Simulation summary

With r²SCAN, we obtain for orthorhombic Zn4PtBa (Pmma) a main component Vzz of the EFG tensor at Pt of -15.2 ×10²¹ V/m² and an EFG asymmetry parameter η at the Pt site of 0.87.

Calculations on the 197Au Mössbauer parameters of monoclinic AuSc6As2Se3 (C2/m) with r²SCAN yield an Au quadrupole splitting of -2.49 mm/s, a main component Vzz of the EFG tensor at Au of -23.0 ×10²¹ V/m² and an EFG asymmetry parameter η at the Au site of 0.34.

Calculations on orthorhombic Pt6NiCr2 (Fmmm) with r²SCAN + SOC yield a Ni orbital moment for magnetization along the c axis of -0.006 μB, a m_orb(Cr) for M ∥ b of 0.041 μB and a m_orb(Ni) for M ∥ b of 0.021 μB.

Calculations on hexagonal VNbAu2S4 (P-6m2) with r²SCAN yield a main component Vzz of the EFG tensor at Au of -40.4 ×10²¹ V/m², an EFG asymmetry parameter η at the Au site of 0.01, an abs(CQ) for Au of 535 MHz and an Au NQR frequency ν_NQR (highest line) of 267 MHz.

Calculations on NaAuP2 (C2/c) with r²SCAN yield an abs(CQ) for Au of 939 MHz and an Au NQR frequency ν_NQR (highest line) of 470 MHz.

Calculations on mobile holes (h⁺) in hexagonal Sn4Zn2Li3 (P6_3/mmc) with HSE06 + SOC yield a 300 K Seebeck coefficient when doped to 1e+18 carriers per cubic centimeter of 6 μV K⁻¹, a 300 K Seebeck coefficient when doped to 1e+19 carriers per cubic centimeter of 6 μV K⁻¹ and a 300 K Seebeck coefficient when doped to 1e+20 carriers per cubic centimeter of 6 μV K⁻¹.

Calculations on aluminum replacing indium (Al_In) in Rh2O3(II)-type In2O3 (at the chemical potential limit most favorable to the defect) with r²SCAN with HSE06 band edges (remark: further charges may be stable) yield an E_f(q = 0, EF = E_VBM) of 1.10 eV.

With r²SCAN, we obtain for triclinic IrLi2O3 (P-1) an effective hole mass 14° away from the [1−10] direction of 1.9 m0, a valence-band hole effective mass at an angle of 21° to the reciprocal axis c* of 4.2 m0 and an effective hole mass 12° away from the [111] direction of 10 m0.

With r²SCAN+rVV10, we obtain for OsI2F2 (Cmmm) a main component Vzz of the EFG tensor at Os of -6.72 ×10²¹ V/m², an EFG asymmetry parameter η at the Os site of 0.35, an abs(CQ) for Os of 140 MHz and an Os NQR frequency ν_NQR (highest line) of 71.3 MHz.

Calculations on a hexagonal CdSe(10-10)/rhombohedral Sb2TeSe2(0001) stack with r²SCAN+rVV10 with HSE06 band edges (remark: this method missed its lab check) yield an Ev(film) - Ev(substrate) of -0.57 eV and an Ec(film) - Ec(substrate) of 0.55 eV.

With r²SCAN + SOC, we obtain for monoclinic AuV2 (C2/m) a magnetic anisotropy energy density of 1.39 MJ/m³ and a magnetocrystalline anisotropy energy of 0.39 meV per magnetic atom.

With r²SCAN, we obtain for tetragonal Pt9Ni2Mn (P4/mmm) a ρλ figure of merit along the worst transport axis of 10.7 ×10⁻¹⁶ Ω m² and a spin polarization of the current of 22 %.

Calculations on the 197Au Mössbauer spectrum of Ca3MgAu2 (Immm) with r²SCAN yield an Au quadrupole splitting of 1.11 mm/s, a main component Vzz of the EFG tensor at Au of 9.23 ×10²¹ V/m² and an EFG asymmetry parameter η at the Au site of 0.94.

Calculations on triclinic PdSe6Br2 (P-1) with r²SCAN+rVV10 and r²SCAN yield an electron polaron effective mass of 1.4 m0.

Calculations on La5Co2Te (I4/mcm) with r²SCAN + SOC yield a Co orbital moment for magnetization along the c axis of 0.049 μB and a μ_orb of Co (spins ∥ a) of 0.040 μB.

Calculations on the 193Ir Mössbauer parameters of triclinic Pt5IrRh4 (P-1) with r²SCAN yield an Ir quadrupole splitting of 0.37 mm/s, a main component Vzz of the EFG tensor at Ir of 2.29 ×10²¹ V/m² and an EFG asymmetry parameter η at the Ir site of 0.57.

With r²SCAN, we obtain for monoclinic Cu2Sr2TeO6Br2 (P2_1/c) a minimum spin-wave velocity of 0.19 km/s.

With r²SCAN, we obtain for monoclinic TiGa2O5 (C2/c) (for T = 300 K) a κ_lat of 2.7 W/(m K), a lattice thermal conductivity κl in the absence of isotopic disorder of 2.7 W/(m K), a lattice thermal conductivity of a polycrystal with 100 nm grains of 2.5 W/(m K), a lattice heat diffusivity of 0.89 mm²/s and a heat-capacity-weighted phonon–phonon linewidth in per cent of frequency of 5.4.

Calculations on orthorhombic IrLa2Si (Amm2) with r²SCAN yield a main component Vzz of the EFG tensor at Ir of -30.0 ×10²¹ V/m², an EFG asymmetry parameter η at the Ir site of 0.22, an abs(CQ) for Ir of 592 MHz, an Ir NQR frequency ν_NQR (highest line) of 298 MHz and an EFG asymmetry parameter η at the Si site of 0.09.

Calculations on the 197Au Mössbauer parameters of cubic Au3Na4CsF12 (Im-3) with r²SCAN yield an Au quadrupole splitting of -0.51 mm/s, a main component Vzz of the EFG tensor at Au of -4.53 ×10²¹ V/m² and an EFG asymmetry parameter η at the Au site of 0.61.

With r²SCAN+rVV10 shifted to the HSE06 gap, we obtain for triclinic C17H13NO5 (P-1) an Abbe number (νd) of 4.4.

Calculations on a vertical PbI2/Mo0.5W0.5Te2 heterostructure of monolayers with r²SCAN+rVV10 with HSE06 band edges yield an Ec(top layer) - Ec(bottom layer) of -0.693 eV.

Calculations on triclinic BaBr4 (P-1) with r²SCAN+rVV10 shifted to the HSE06 gap yield an Abbe number (νd) of 8.1.

Calculations on tetragonal MgY2LaC (P4/mmm) with r²SCAN yield a hull distance of 76 meV atom⁻¹, an atomization energy per atom of 4.52 eV/atom, a N(EF) of 0.52 per eV per atom, a bare Sommerfeld coefficient of 6.10 mJ/(mol K²) and a mass density of 4.40 g/cm^3.

With r²SCAN+rVV10 with HSE06 band edges, we obtain for the δ-Ni2Si(100)/cubic antiperovskite K3AuO(100) contact (remark: this method failed a lab check: a barrier's change between two metals on one substrate) a barrier height ΦBn of 0.00 eV and a barrier height ΦBp of 1.41 eV.

With r²SCAN, we obtain for tetragonal AuRu3Y4 (P4/mmm) a main component Vzz of the EFG tensor at Au of -18.1 ×10²¹ V/m², an EFG asymmetry parameter η at the Au site of 0.00, an abs(CQ) for Au of 239 MHz and an Au NQR frequency ν_NQR (highest line) of 119 MHz.

Calculations on hexagonal MnZrC (P-62m) with r²SCAN yield a Weiss constant θ of 600 K.

Calculations on monoclinic BaAu2S4O16 (C2/m) (for T = 300 K) with r²SCAN yield a lattice thermal conductivity along the a axis of 0.72 W/(m K), a κph ∥ b of 3.4 W/(m K) and a c-axis lattice thermal conductivity of 1.1 W/(m K).

With r²SCAN, we obtain for tetragonal Pt4Rh4Ru (I4/mmm) a main component Vzz of the EFG tensor at Pt of 0.37 ×10²¹ V/m² and an EFG asymmetry parameter η at the Pt site of 0.68.

Calculations on NbIrSi (Pnma) with r²SCAN yield an abs(CQ) for Ir of 88.5 MHz and an Ir NQR frequency ν_NQR (highest line) of 50.0 MHz.

With r²SCAN, we obtain for orthorhombic OsSm3O7 (Cmcm) a main component Vzz of the EFG tensor at Os of 14.2 ×10²¹ V/m², an EFG asymmetry parameter η at the Os site of 0.49, an abs(CQ) for Os of 296 MHz and an Os NQR frequency ν_NQR (highest line) of 154 MHz.

Calculations on Zn(0001) on top of NaCl(001) (rock salt structure) with r²SCAN+rVV10 yield an equilibrium interface separation deq of 3.27 Å.